DFT results

According to DFT (r2SCAN), monoclinic HoYO2Te (P21/m) has a hole mass (along b) of 0.21 m_e, a hole mass (at 5° from c) of 2.0 m_e and a hole mass (at 5° from the normal to the bc plane) of 12 m_e.
According to r2SCAN+rVV10, monoclinic KMgZnCl5 (C2/c) has a distance to the next valence band of 0.00 eV.
According to DFT (r2SCAN), monoclinic Sc3OsC4 (C2/m) has a wavelength (dip in reflectance) of 540 nm and a reflectance (dip in reflectance) of 42 %.
According to DFT (r2SCAN), hexagonal Sr2IrGa3 (P63/mmc) (remark: metallic, and in good metals electrons carry most of the heat) has a bulk over shear modulus of 1.45, a longitudinal sound speed of 4.04 km/s, a transverse sound speed of 2.42 km/s, a mean sound speed of 2.68 km/s, a Debye temperature of 288 K and a minimum lattice thermal conductivity of 0.65 W/(m K).
At the DFT (r2SCAN) level, monoclinic CaVO(AsO4) (P21) shows an electrons per atom (filled shells, O 2p) of 5.0 and a band centre from the valence band top (filled shells, O 2p) of -5.68 eV.
At the DFT (r2SCAN) level, tetragonal CeEuCo4Si4 (P4/mmm) shows a plasma frequency of 3.29 eV, a rms Fermi velocity of 3.21 ×10⁵ m/s, a resistivity times mean free path of 16.5 ×10⁻¹⁶ Ω m², a lowest plasma frequency of 2.95 eV, a highest plasma frequency of 3.44 eV and a resistivity times mean free path along best axis of 14.5 ×10⁻¹⁶ Ω m².
According to DFT (r2SCAN), trigonal rubidium hexafluorogermanate has an energy above hull of 0.0 meV/atom, a cohesive energy of 4.19 eV/atom and a density of 4.23 g/cm³.
At the DFT (r2SCAN) level, KRuO4 (I41/a) shows a mean Bader basin volume (K) of 19.2 Å³, a mean Bader basin volume (Ru) of 11.3 Å³ and a mean Bader basin volume (O) of 17.5 Å³.
According to r2SCAN with spin–orbit coupling, triclinic C10H4F4O2 (P-1) has a valence spin splitting of 0.00 meV, a valence spin splitting coefficient α of 0.00 eV Å, a conduction spin splitting of 0.00 meV and a conduction spin splitting coefficient α of 0.00 eV Å.
At the DFT (r2SCAN) level, Y3FeIn3Ge2 (P-62m) shows a resistivity times mean free path along worst axis of 109 ×10⁻¹⁶ Ω m².
At the r2SCAN+rVV10 level, triclinic C12H18N4O (P-1) shows an electron effective mass of 4.30 electron masses.
According to DFT (r2SCAN), tetragonal MgCuSi2As4 (I-4) has a field gradient Vzz (Mg) of 0.81 ×10²¹ V/m², a field gradient's asymmetry (Mg) of 0.00, a quadrupole coupling size (Mg) of 3.88 MHz, a highest NQR line (Mg) of 1.16 MHz, a field gradient Vzz (Cu) of 0.02 ×10²¹ V/m² and a field gradient Vzz (As) of -14.4 ×10²¹ V/m².